DFT results

Q: What does ωB97M-V/SMD//B3LYP-D4 with no outer waters give for aqueous [SiO(H2SiO4)(H3SiO4)(OH)]²⁻ (tetrahedral, singlet, ligand bound by 2 O, protonated at O ×5; ligand, in any protonation state: silicate)?
A: The lowest Wiberg bond order from Si to the ligand's O is 0.63, the highest Wiberg bond order from Si to the ligand's O is 0.68, the Wiberg bond order from Si to oxo is 1.03 and the Wiberg bond order from Si to hydroxide is 0.70.